Calculated properties

formula, system, theory, remark, Bader charge per area on the lower Ta (positive = electron loss) [e/nm²], net Bader charge per unit area of the upper CoSi2 [e/nm²]
bcc Ta(110) / Si-terminated fluorite CoSi2(111) junction, "listed from the bottom up, matched at 8:5 surface cells, strained by up to 0.8%, each crystal's close-packed rows turned from the last one's by 25°", r2SCAN, an idealized interface, 4.4, -4.4